DFT-PBEsol predicts that the (100) surface of CdVO3 (Pnma) (7.1 Å film) has a computed VBM–CBM gap of 0.00 eV.

r2SCAN+SOC gives orthorhombic Y3Ir (Pnma, no. 62) (remark: doubtful: it includes the strain energy of another functional's geometry) a ΔH_f of -0.62 eV per atom.

DFT-r2SCAN gives monoclinic AgGeSiP3 (Cm, no. 8) a smallest interatomic separation of 2.191 Å.

DFT-HSE06 predicts that a (110) slab of ZrTaC (about 9 Å thick (on the ordered crystal's own axes), with B for the outermost C) has a computed VBM–CBM gap of 0.00 eV.

DFT-HSE06 gives rhombohedral ordered Cs0.25Li0.75Ta0.25Nb0.75S3 (R-3, no. 148) a computed VBM–CBM gap of 0.36 eV.

r2SCAN+SOC predicts that the (010) face of orthorhombic ScZr2P (Cmcm, no. 63) (10.4 Å film) has a computed VBM–CBM gap of 0.00 eV.

DFT-r2SCAN predicts that Pd3AgAu4In4 (P3m1) has a crystallographic density D_x of 12.87 g/cm^3, an average nearest-neighbor distance of 2.776 Å, a lattice parameter a of 4.645 Å, a c-axis lattice parameter of 11.56 Å and an average distance from Au to its 14 nearest neighbors of 3.065 Å.

DFT-r2SCAN predicts that a Ga-on-Fe substitution in cubic BaFeO3 (1 in 7) (remark: doubtful: the cells may differ in a second way, such as a distortion that only some of them made, so their differences needn't come from the stated change) has a substitutional energy of -0.55 eV.